Formula  Symmetry  Theory  Remark  Energy relative to the composition-weighted average of Ag3SbO4 and Na3SbO4 in their P4122 forms [meV/atom]
Na9Ag3Sb4O16  P2  r²SCAN  doubtful: the cell and its end members may not have kept one structure  10.17